formula, space group, case, method, result
Al4Pb, P-3m1, -, PBEsol+D3, DOS within ~0.2 eV of E_F 0.436 states/eV per atom
YCo, Cmcm, -3% uniaxial strain along [100], LDA, DOS within ~0.2 eV of E_F 0.996 states/eV per atom; mean Fermi speed 1.727 10⁵ m/s
Mg3Zn4Si2, P-62m, -, HSE06, DOS within ~0.2 eV of E_F 0.327 states/eV per atom
Ta3TiC2Pb2, P3m1, on the lattice of Ta3TiC2Ge2, r2SCAN+SOC, DOS within ~0.2 eV of E_F 0.357 states/eV per atom